Computed values

## adsorbed AlI3 on alpha-cristobalite SiO2(101), 4.9 single SiOH/nm², adsorbed as the whole molecule, 0.61 per square nanometre
r²SCAN+rVV10 results
surface preparation energy (distortion to the adsorption geometry): 0.60 eV
distortion energy of the adsorbate, E_dist,ads: 0.34 eV
interaction energy of the deformed adsorbate and surface: -2.64 eV
nonlocal correlation contribution to the adsorption energy (dispersion): -0.35 eV
ΔZPE_ads: 0.02 eV
top harmonic vibrational wavenumber of the adsorbate: 397 cm-1

## NO2 adsorbed on hydroxylated α-Al2O3(0001), with 15.3 bridging OH per nm², coverage 0.73 per nm², intact
r²SCAN+rVV10 results
surface preparation energy (distortion to the adsorption geometry): 0.02 eV
distortion energy of the adsorbate, E_dist,ads: 0.01 eV
interaction energy of the deformed adsorbate and surface: -0.40 eV
nonlocal correlation contribution to the adsorption energy (dispersion): -0.14 eV
ΔZPE_ads: 0.03 eV
top harmonic vibrational wavenumber of the adsorbate: 1663 cm-1